Computed values

- CoAuSn4 (P4/mmm): DFT-r2SCAN volume 22.1 Å³/atom
- monoclinic As$_2$PSc$_6$Se$_3$ (C2/m), uniaxial strain ε = +2.4% along [100]: DFT-HSE06 calculated band gap 0.00 eV
- infinite-layer LaNiO$_2$: PBEsol+DMFT largest lasting moment of a d shell in the paramagnet 0.742 μB, largest instantaneous moment of a d shell 1.082 μB
- ZnAl2S4 (R-3m): rVV10 lowest optical phonon at the zone centre (negative if imaginary) 53.42 cm⁻¹
- hexagonal Mn$_3$Pb intermetallic (P6$_3$/mmc): HSE12s lowest optical phonon at the zone centre (negative if imaginary) 60.26 cm⁻¹
- orthorhombic Ta$_2$RuCu intermetallic (Cmmm): DFT-HSE06 calculated band gap 0.00 eV
- tetragonal Li$_2$La$_4$Pd$_3$Pt$_3$ intermetallic (I4/mmm): HSEsol density of states within about 0.4 eV of the Fermi level 0.339 states/eV per atom
- CuPN2 (I-42d), -2.4% uniaxial strain along [001]: PET-OMat-S+D3(BJ) (machine-learned potential) volume 9.4 Å³/atom